harmonic transition-state theory on r2SCAN+rVV10//rev-vdW-DF2 predicts that the reaction IrCp(CO)2* + H* → Ir(CO)2* + CpH* on Ir(211) precovered with 5.5 H per nm² (1.82 nm² cell) (remark: the same calculation in rev-vdW-DF2 missed its lab check on clean surfaces' barriers; an adsorbate's ring lies on the surface, and has nearly left its metal; the barrier may be too low, as DFT didn't follow the whole path; only an estimate, as no saddle converged; may be too fast, as any rise to the separated fragments isn't counted) has a log10 of the forward rate constant in site⁻¹ s⁻¹ at 200 °C and unit coverages of 1.8, a log10 of the forward rate constant in site⁻¹ s⁻¹ at 300 °C and unit coverages of 3.9 and a log10 of the forward rate constant in site⁻¹ s⁻¹ at 400 °C and unit coverages of 5.4.
harmonic transition-state theory on r2SCAN+rVV10//rev-vdW-DF2 predicts that the reaction Ru(chd)(CO)3* → Ru(chd)(CO)2* + CO* on Ru(10-15) (chd: 1,3-cyclohexadiene) (remark: the same calculation in rev-vdW-DF2 missed its lab check on barriers; the barrier may be far too high, as the path may not begin at the reactant's lowest pose; it probably has a faster way to split) has a base-10 logarithm of the forward reaction rate constant in s⁻¹ at 200 °C of 7.5, a base-10 logarithm of the forward reaction rate constant in s⁻¹ at 300 °C of 8.2 and a base-10 logarithm of the forward reaction rate constant in s⁻¹ at 400 °C of 8.8.